Task: estimate the MACE-MPA-0 (machine-learned potential) result for CoPtZr2 [No. 11].
Answer: formation energy -0.7 eV per atom

Task: estimate the r2SCAN meta-GGA result for Ru2CoNiAl4 [P4mm].
Answer: formation energy -0.7 eV per atom

Q: What does MACE-MPA-0 (machine-learned potential) give for PbInI3 [No. 63]?
A: The formation energy is -0.7 eV per atom.

Task: estimate the r2SCAN meta-GGA result for V2GaAlO8 [No. 8].
Answer: formation energy -2.6 eV per atom

Task: estimate the r2SCAN meta-GGA result for Ga5AlN3Sb3 [Cm] (remark: doubtful: it includes the strain energy of another functional's geometry).
Answer: formation energy -0.2 eV per atom

Q: What does r2SCAN meta-GGA give for In4Ba4AsP3 [No. 6]?
A: The formation energy is -1.0 eV per atom.

Task: estimate the vdW-DF-cx result for GeSnO3 [No. 160].
Answer: formation energy -1.4 eV per atom

Task: estimate the SevenNet-l3i5 (machine-learned potential) result for Ga2NiCo2RhFe2 [No. 115].
Answer: formation energy -0.3 eV per atom

Q: What does r2SCAN+D3(BJ) give for Ga4S2Se3Te [No. 6]?
A: The formation energy is -0.6 eV per atom.

Task: estimate the DFT-LDA result for Pd5InSb [P4/mmm] (remark: doubtful: it includes the strain energy of another functional's geometry).
Answer: formation energy -0.5 eV per atom

Task: estimate the LAK result for Sc4SnGeSe2 [P2/m].
Answer: formation energy -1.1 eV per atom

Task: estimate the rev-vdW-DF2 result for ZrHfSnSe6 [P3m1].
Answer: formation energy -1.0 eV per atom